DFT results

isolated neutral Cr–Ga diatomic system, lowest electronic state found, head-on collision, vs. center-of-mass energy by scalar-relativistic PBE0 (remark: not checked against measurements) => classical turning point at 1000 eV 0.530 Å, classical turning point at 3000 eV 0.374 Å
isolated neutral B–S diatomic system, lowest electronic state found, head-on collision, vs. center-of-mass energy by scalar-relativistic LDA (remark: not checked against measurements) => classical turning point at 1 eV 1.188 Å, classical turning point at 3 eV 1.154 Å, classical turning point at 10 eV 1.067 Å, classical turning point at 30 eV 0.920 Å, classical turning point at 100 eV 0.673 Å, classical turning point at 300 eV 0.4584 Å
isolated neutral Hf–Pb diatomic system, lowest electronic state found, head-on collision, vs. center-of-mass energy by scalar-relativistic MP2 (remark: not checked against measurements; lacks spin-orbit coupling, which matters here) => classical turning point at 1 eV 2.067 Å, classical turning point at 3 eV 1.981 Å, classical turning point at 10 eV 1.803 Å, classical turning point at 30 eV 1.573 Å, classical turning point at 100 eV 1.283 Å
isolated neutral Si–Nb diatomic system, lowest electronic state found, head-on collision, vs. center-of-mass energy by scalar-relativistic PBE0 (remark: not checked against measurements) => classical turning point at 1 eV 1.749 Å, classical turning point at 3 eV 1.669 Å, classical turning point at 10 eV 1.500 Å, classical turning point at 30 eV 1.277 Å, classical turning point at 100 eV 1.015 Å, classical turning point at 300 eV 0.757 Å
isolated neutral He–Cu diatomic system, lowest electronic state found, head-on collision, vs. center-of-mass energy by scalar-relativistic Hartree-Fock (remark: not checked against measurements) => classical turning point at 1000 eV 0.2229 Å, classical turning point at 3000 eV 0.1238 Å
isolated neutral Ca–Fe diatomic system, lowest electronic state found, head-on collision, vs. center-of-mass energy by scalar-relativistic r2SCAN (remark: not checked against measurements) => classical turning point at 1 eV 1.702 Å, classical turning point at 3 eV 1.540 Å, classical turning point at 10 eV 1.345 Å, classical turning point at 30 eV 1.136 Å, classical turning point at 100 eV 0.892 Å, classical turning point at 300 eV 0.692 Å
isolated neutral He–O diatomic system, lowest electronic state found, head-on collision, vs. center-of-mass energy by scalar-relativistic CCSD(T) (remark: not checked against measurements) => classical turning point at 1 eV 1.527 Å, classical turning point at 3 eV 0.994 Å, classical turning point at 10 eV 0.683 Å, classical turning point at 30 eV 0.526 Å, classical turning point at 100 eV 0.3706 Å, classical turning point at 300 eV 0.2404 Å
isolated neutral Mg–Ba diatomic system, lowest electronic state found, head-on collision, vs. center-of-mass energy by scalar-relativistic CCSD(T) (remark: not checked against measurements) => classical turning point at 1 eV 2.962 Å, classical turning point at 3 eV 2.357 Å, classical turning point at 10 eV 1.824 Å, classical turning point at 30 eV 1.455 Å, classical turning point at 100 eV 1.070 Å, classical turning point at 300 eV 0.789 Å
isolated neutral Cr–Re diatomic system, lowest electronic state found, head-on collision, vs. center-of-mass energy by scalar-relativistic PBE0 (remark: not checked against measurements) => classical turning point at 300 eV 0.840 Å, classical turning point at 1000 eV 0.633 Å, classical turning point at 3000 eV 0.4564 Å
an isolated pair of neutral H and Rb atoms, lowest electronic state found, head-on collision, by centre-of-mass energy by scalar-relativistic CCSD(T) (remark: not checked against measurements) => classical turning point at 1 eV 1.519 Å, classical turning point at 3 eV 1.352 Å, classical turning point at 10 eV 1.052 Å, classical turning point at 100 eV 0.506 Å, classical turning point at 300 eV 0.3131 Å, classical turning point at 1000 eV 0.175 Å
isolated neutral Ru–Os diatomic system, lowest electronic state found, head-on collision, vs. center-of-mass energy by scalar-relativistic MP2 (remark: not checked against measurements; lacks spin-orbit coupling, which matters here) => classical turning point at 30 eV 1.371 Å, classical turning point at 100 eV 1.164 Å
isolated neutral Al–Zr diatomic system, lowest electronic state found, head-on collision, vs. center-of-mass energy by scalar-relativistic ωB97M-V (remark: not checked against measurements) => classical turning point at 1000 eV 0.509 Å, classical turning point at 3000 eV 0.3343 Å